[transition-state theory on ωB97M-V//r2SCAN+rVV10] amorphous HfO2 with 6.7 OH per nm², reaction O-H* + Hf(MeCp)2Me(OMe) → O-Hf(MeCp)2(OMe)* + CH4 (Hf(MeCp)2Me(OMe) = methoxo(methyl)bis(methylcyclopentadienyl)hafnium) at a full inhibitor layer of ethanol (bound by EtOH + OH* → C2H5O* + H2O; 5.9 per nm²), 1.19 nm² cell, gas at 10 Pa (remark: not checked against measurements; a higher saddle may lie on the way; a surface atom is drawn up, over an unknown barrier; an unconfirmed saddle; one patch of a glass that a learned potential made; with estimated vibrations): log10 of the rate constant of the reaction from the adsorbed state in s⁻¹ (250 °C) = -23.5